DFT results

Cu2Ti (P6/mmm) / PBEsol / ρ(300 K): 22 micro-ohm cm